Al3Cu3NbTa (space group #99), +3% equibiaxial strain in (001) | PET-OMAD-S (machine-learned potential) (remark: without LO-TO splitting) | highest-frequency Γ mode without LO–TO splitting: 313 cm⁻¹
AlMoTaTi3 (space group #139) | HSE06 | volume: 16.5 Å^3/atom